[LDA against the same structure] calcium nickel nitride (space group P4/mmm), compare: structure: total energy in the local density approximation minus that of the lower structure in the attempt's report = 38 meV atom⁻¹
[r2SCAN, for the best-conducting or the mean polarisation] In3TlCa2 (space group P3m1): photon energy at which the interband ε2 reaches 1 for the best-conducting or the mean polarization = 0.33 eV, lowest plasmon resonance energy (max-conductivity or avg. polarization) = 11.32 eV
[r2SCAN] LaNbO4 (space group I41/amd): formation enthalpy = -3.35 eV atom⁻¹
[r2SCAN+rVV10] ZnRuCoB2 (space group Amm2): maximum on-site magnetic moment = 0.97 μ_B, magnetization = 0.00 T, magnitude of the spin polarisation of the Fermi-level density of states = 0.0 %, energy gain of the FM state over the most stable alternative spin configuration = -4 meV per magnetic atom
[PBE] Pt2CaKP2 (space group P-6m2): magnetic moment = 0.00 μ_B/atom
[r2SCAN] AcInSe2 (space group R-3m): static dielectric constant κ = 28.5
[r2SCAN] Ti5La5KO18 (space group R3): formation enthalpy = -3.54 eV atom⁻¹
[HSE06] NaBO2 (space group Pnma): theoretical smallest direct band-gap energy Eg,dir = 6.05 eV
[the Bethe-Salpeter equation (on r2SCAN's bands)] B4N3F3 (space group P-62m): Eb^BSE (lowest singlet exciton) = 1.191 eV, energy offset ΔE of the lowest optically bright exciton from the lowest singlet state = 0.000 meV, total oscillator strength of the first bright excitonic transition = 10.38 per nm³, lowest bright exciton oscillator strength for optimally polarised light = 15.6 per nm³, singlet–triplet energy gap ΔEST = 121.9 meV
[r2SCAN+rVV10] CsTiI3 (space group P63/mmc): formation enthalpy = -1.31 eV atom⁻¹
[r2SCAN] Ag3K3P2 (space group R-3m): formation enthalpy = -0.41 eV atom⁻¹
[HSE06] Au3Cs3Se4 (space group C2/m): theoretical smallest direct band-gap energy Eg,dir = 1.64 eV